DFT results

When MnCoNi6 [Pmm2] is calculated with SevenNet-l3i5 (machine-learned potential), the VRH shear modulus G is 77.83 GPa, the isotropic Young's modulus in the Voigt–Reuss–Hill (VRH) scheme is 204.2 GPa, the Voigt-Reuss-Hill Poisson ratio ν_VRH is 0.312, the polycrystalline longitudinal sound velocity is 5.677 km s⁻¹, the polycrystalline transverse sound velocity is 2.969 km s⁻¹ and the Debye temperature from elastic constants is 445.2 K.

We ran MS1 on cubic MgZr3N [No. 221] and found that its formation energy is -0.74 eV/atom.